First-principles data

| formula | method | remark | result |
|---|---|---|---|
| reaction Al(EtCp)I2* → AlI2* + (EtCp)* on Al/Ir-terminated IrAl(110) | harmonic transition-state theory on rev-vdW-DF2 | this method missed its lab check on barriers; the barrier may be too low, as DFT didn't follow the whole path; the barrier may be far too high, as the path may not begin at the reactant's lowest pose | log10(k1/s⁻¹), forward step, T = 200 °C 3.6; log10(k1/s⁻¹), forward step, T = 300 °C 5.3; log10(k1/s⁻¹), forward step, T = 400 °C 6.5; log10 of the reverse rate constant in s⁻¹ at 300 °C, per site at unit coverages 5.7; log10 of the fraction of gas-phase collisions with the surface that lead to reaction at 300 °C 0.0 |
| the reaction Ru(CH3)* → Ru(CH2)* + H* on Ru(0001) | harmonic transition-state theory on r2SCAN+rVV10//rev-vdW-DF2 | the same calculation in rev-vdW-DF2 missed its lab check on barriers | log10(k1/s⁻¹), forward step, T = 200 °C 7.5; log10(k1/s⁻¹), forward step, T = 300 °C 8.2; log10(k1/s⁻¹), forward step, T = 400 °C 8.7; log10 of the reverse rate constant in s⁻¹ at 300 °C, per site at unit coverages 7.5 |